Computed values

HSE06 ΔSCF on r2SCAN+rVV10 geometries gives a C atom (in C9H17N2Zr; bonded to 3 H and N; one of 3 alike) of the adsorbed product of the step O-H* + ZrCp(NMe2)3 → O-Zr(C5H5)(NMe2)2* + HNMe2 on hydroxylated m-HfO2(001) at a bridging OH coverage of 7.6 nm⁻² (surface concentration Γ = 0.95 nm⁻²) (remark: its lab check passed, but had no case like this; the product may have lower forms) a C 1s BE (vs. E_vac of the adsorbate-free surface, one-point calibration to experiment) of 290.26 eV.
rev-vdW-DF2 predicts that the band of the N-C stretch of CH3 bonded to N (mixed with the C-C stretch of CH3 bonded to C; the lower in wavenumber of 2 such; one mode per cell) at the reacting site after the step O-H* + Hf(NEtMe)4 → O-Hf(NEtMe)3* + HNEtMe on Ge(100)-(2×1) surface made up of H–Ge–Ge–OH dimers with all OH groups on one side of the row (A_cell = 1.3 nm²) (remark: not checked against measurements; the product may have lower forms) has an out-of-plane IR intensity per cell of 2.4 km/mol.
r2SCAN predicts that a Zn atom (bonded to 4 O and 1 H; to 4 O without the defect; 1.75 Å from the defect) at an O vacancy with one H 4.8 Å away (charge -1; as H on metal; the missing O was bonded to 1 In and 2 Zn; the metals nearest to the vacant site are In at 1.4 Å, Zn at 2.0 Å, Zn at 2.5 Å, Zn at 3.1 Å and Zn at 3.3 Å) in amorphous 1:1:2 indium-gallium-zinc oxide (remark: such values missed their lab check; a learned potential made the glass; metals trap two of the electrons, and in HSE06 such forms are almost never as stable as charge +1) has a ⁶⁷Zn quadrupole coupling constant (C_Q) of -15.7 MHz and an asymmetry η_Q of the quadrupole coupling tensor of 0.66.
r2SCAN gives Mo at the coincidence interface of Cu(111) with Ti-terminated TiN(111) (substituting on the most open Cu site, one solute atom per 0.66 nm², matched at 4:3 surface cells, rotated by 30°, TiN strained by -2.4% and -2.4%) (remark: not checked against measurements; an idealized interface, with no sites tried inside the TiN) a segregation energy relative to a substitutional site in bulk Cu (negative = favorable segregation) of -1.00 eV.
r2SCAN on r2SCAN+rVV10 geometries predicts that an O atom (in Cl3OW; bonded to W) of reacted WOCl4 (split into Cl3OW (on Ir and O) and Cl (on Ir)) on p(2×2)-O/Ir(111) (0.25 ML, fcc hollow) (surface concentration Γ = 0.98 nm⁻²) (remark: other products may be lower) has a Q_Bader of O (ground state) of -0.76 e, a Bader charge on core-ionised O, counting the hole's positive charge of -0.56 e and an extra electrons in the adsorbate's Bader volumes with the core hole relative to the ground state (overestimate of charge transfer) of 0.92.
r2SCAN+rVV10 gives Ta(NMe2)5 adsorbed on hydroxylated wurtzite ZnO(10-10), with 3.0 terminal OH, 3.0 bridging OH and 3.0 H2O per nm² (coverage 0.75 per nm², reacted: TaC10H31N5 (with H from the surface, on O)) (remark: not checked against measurements; other products may be lower) an energy change on reactive adsorption of the gas-phase molecule (negative if exothermic) of -2.12 eV.
HSE06 predicts that a regular As-As bond with added O near the interface of Al2O3 on As-terminated GaAs(001) (1.0 Å into the GaAs from interface 1, the upper As-terminated (001) face of GaAs against Al2O3) (remark: one site in one model; the passivant doesn't stay bonded at the defect; the defect moves or rebonds away from this site; includes a wider rearrangement of the stack; this method missed its lab check) has a trap energy E_T − E_V for the 0/-2 transition, with respect to the GaAs valence band of 0.66 eV.
PBEsol + Kubo-Greenwood predicts that nickel atoms randomly occupying copper lattice sites in copper dialuminide (CuAl2) [I4/mcm] (Cu-site fraction 19%, overall site fraction 6.2/100, no phonons, direction-averaged) (remark: the extrapolation to zero broadening is over 20% unsure; may be somewhat high, as the method gives the perfect crystal a resistivity too) has a residual electrical resistivity of 3.8 micro-ohm cm and a residual resistivity per unit defect concentration of 0.61 μΩ cm per % of sites.
rev-vdW-DF2//r2SCAN+rVV10 gives initially clean Ag(111) after adsorption of 6.9 F atoms per nm² (A = 0.86 nm² per surface cell) (remark: r2SCAN+rVV10 missed its lab check on level shifts) a work function (WF) of 7.12 eV and a ΔΦ relative to the unmodified surface of 2.38 eV.
r2SCAN predicts that a complex of lanthanum substituting for zirconium and nitrogen substituting for oxygen in ordered Hf0.5Zr0.5O2 [Pc] (polar orthorhombic polymorph, (001) planes occupied alternately by hafnium and zirconium, defect of net charge 0 at the oxygen position 2.04 to 2.16 Å from 2 Zr and 2.13 Å from 1 Hf) (remark: such values missed their lab check) has an initial-state ΔBE(O 1s) vs. defect-free crystal (single atom at r = 2.5 Å from defect center) of -0.19 eV, an initial-state ΔBE(O 1s) vs. defect-free crystal (single atom at r = 2.6 Å from defect center) of 0.29 eV, an initial-state ΔBE(O 1s) vs. defect-free crystal (single atom at r = 2.7 Å from defect center) of -0.29 eV, an initial-state ΔBE(O 1s) vs. defect-free crystal (single atom at r = 2.8 Å from defect center) of 2.13 eV, an initial-state ΔE_B(O 1s), defective minus perfect crystal, for a single atom 2.9 Å from the defect centre (lower signed value of 2 site types there) of -0.15 eV and an O 1s BE shift vs. defect-free bulk in the initial-state approximation (single atom 2.9 Å from the defect centre, higher-valued of 2 environments at this distance) of 0.22 eV.
PBEsol ΔSCF on r2SCAN geometries predicts that a complex of magnesium substituting for boron and oxygen substituting for nitrogen in h-boron nitride [P6_3/mmc] (at the measured lattice, charge 0, atom: Mg with 3 N at 1.88 to 2.18 Å and 1 O at 1.92 Å, part of the defect) (remark: such values missed their lab check, which had only other elements; the frozen core may make Mg's shifts 10 to 20% too large) has a Mg 2p core-level binding energy shift relative to substitutional Mg on the B site in charge state -1 of 1.91 eV.
HISS gives manganese substituting for zirconium in baddeleyite (zirconium(IV) oxide) (spin-polarized, total moment 3 μB at charge state 0 and 4 μB at charge state -1) (remark: this method missed its lab check) a (0/-) CTL above the VBM of 2.04 eV and a (0/-) CTL below the CBM of 4.09 eV.
rev-vdW-DF2 gives an ordered monolayer of the alkyne C14H26 (R-C≡CH → RCC* + ½ H2, R = dodecyl) on bare Al(111) (remark: not checked against measurements; a thicker slab binds a little more weakly; a small difference, which magnifies errors) a reaction energy per additional molecule as coverage goes from 3.63 to 4.15 nm⁻² (negative if favourable) of -1.4 eV and a reaction energy per additional molecule as coverage goes from 4.15 to 4.84 nm⁻² (negative if favourable) of -1.1 eV.
RPBE on r2SCAN geometries predicts that Se on Os's site at the I2 stacking fault on (0001) in Os [P63/mmc] (remark: not checked against measurements; the reference site may not be converged) has an E_seg at the site nearest the fault plane, negative for binding of -0.753 eV.
rev-vdW-DF2 gives a single Ir_Si defect 4.6 Å beneath the Si-terminated NiSi2(111) surface (remark: this method missed its lab check on pure metals) an E_sub (Ir replacing Si, solid Ir and Si as references) of -0.09 eV.
r2SCAN on HSE06 geometries gives Be on Si's site in 4H-SiC [P63mc] (4H polytype, charge -1, spin 1/2, on the hexagonal site of Si, about Cs symmetry, nucleus: C with 1 Be at 1.83 Å and 3 Si at 1.85 to 1.86 Å, 3.21 Å from the atom with the most spin, mean of 2 alike) a site spin magnetisation (Voronoi-cell integration) of 0.046 electrons.
BEEF-vdW on rev-vdW-DF2 geometries gives an ordered monolayer of the sulfonic acid C12H26O3S (R-SO3H → RSO3* + ½ H2, R = dodecyl) on adsorbate-free Ni(111) surface (packing density 4.81 molecules/nm², 1 per supercell) (remark: not checked against measurements; uncertain by about 0.2 μB) a Δμ_spin of the ferromagnetic slab (coated − uncoated) of 0.2 μB per molecule.
r2SCAN gives an O atom (neighbours Ga at 1.85 Å (which has 4 O), Ga at 2.00 Å (6 O), Zn at 2.04 Å (4 O), Zn at 2.18 Å (3 O); 2.87 Å from the defect) at an O vacancy (charge 0; the missing O was bonded to 1 Ga and 2 Zn; nearest metals Zn at 1.4 Å, Ga at 1.7 Å, Zn at 1.9 Å, Ga at 3.1 Å and Ga at 3.4 Å) in a-GaZnO (Ga:Zn = 1:1) (remark: such values missed their lab check; a learned potential made the glass; the sign means little, as η is near 1) a ¹⁷O quadrupole coupling C_Q (eQV_zz/h) of 2.55 MHz and an asymmetry η_Q of the quadrupole coupling tensor of 0.91.
HSE06 gives Al on Ge's site next to Si on Ge's site in rutile GeO2 [P42/mnm] (charge 0, spin 1/2, about Cs symmetry, nucleus: O with 2 Ge at 1.85 to 1.87 Å and 1 Al at 1.91 Å, 2.7 Å from the atom with the most spin, mean of 2 alike) a ¹⁷O Fermi contact term of -4.50 MHz, an axial component of the ¹⁷O hyperfine tensor, (A∥ − A_iso)/2 of -4.75 MHz, a ¹⁷O C_Q of 6.88 MHz, an asymmetry of the EFG tensor of 0.35, a site spin magnetisation (Voronoi-cell integration) of 0.025 electrons and a N_s↑ − N_s↓ in the atom's PAW sphere of 0.001 electrons.
B2GP-PLYP-D3(BJ)//ωB97X-D3(BJ) gives the gas-phase dissociative ionization e⁻ + ZrPh(OMe)3 → Zr(OMe)3⁺ + Ph + 2 e⁻ (remark: not checked against measurements) a thermochemical threshold at 0 K of 9.44 eV.
r2SCAN+rVV10 gives the band of the antisymmetric C-H stretch of CH3 bonded to N (mixed with the antisymmetric C-H stretch of CH3 bonded to C; the higher in wavenumber of 2 such; 2 modes per cell) at the reacting site before the step (O)2Hf(NEtMe)2* + H2O → (O)2Hf(NEtMe)(OH)* + HNEtMe (earlier: Hf(NEtMe)4 binds at O-H and loses NEtMe as HNEtMe, then the grafted group loses NEtMe as HNEtMe to another O-H) on a-SiO2 terminated by OH at an areal density of 4.1 nm⁻² (A_cell = 1.5 nm²) (remark: one small patch, and a learned potential made the glass) an average bond length for the stretching mode of 1.093 Å, a k_∥ (Cartesian, interatomic, along the bond) of 29.8 eV/Å² and a relative contribution of the named vibration to the band of 77 %.
HSE06-D3(BJ)//r2SCAN+rVV10 gives the reaction B2H6(g) → BH3* + BH3(g) (dissociative adsorption) at two neighbouring rebonded atoms at a step's foot (bare Si and bare Si) on otherwise H-covered Si(001)-2×1 with rebonded SB steps (4.73 nm² cell) (remark: not checked against measurements; other bonds change too) an E_rxn (separated products vs. separated reactants) of -0.27 eV.
optB88-vdW//rev-vdW-DF2 predicts that Al(CH3)2Cl* → Al(CH3)2* + Cl* on Al/Co-terminated CoAl(110) with 3.3 preadsorbed PF3 per nm² (lateral cell area: 0.91 nm²) (remark: the same calculation in rev-vdW-DF2 missed its lab check on clean surfaces' barriers; an adsorbate has partly split; the saddle is mainly another motion than the bond's breaking) has an E_TS − E_IS, with the adsorbed reactant as initial state of 0.07 eV.
HSE06 predicts that Si on Hf's site next to Si on Hf's site in HfSiO4 [I41/amd] (charge -1, spin 1/2, about C1 symmetry, nucleus: O with 2 Si at 1.66 to 1.68 Å and 1 Hf at 2.51 Å, 2.9 Å from the atom with the most spin) (remark: this charge is never the stable one) has a ¹⁷O Fermi contact term of -44.6 MHz, an axial component of the ¹⁷O hyperfine tensor, (A∥ − A_iso)/2 of -5.16 MHz, a ¹⁷O C_Q of -4.64 MHz, an asymmetry of the EFG tensor of 0.75, a site spin magnetisation (Voronoi-cell integration) of 0.050 electrons and a N_s↑ − N_s↓ in the atom's PAW sphere of 0.005 electrons.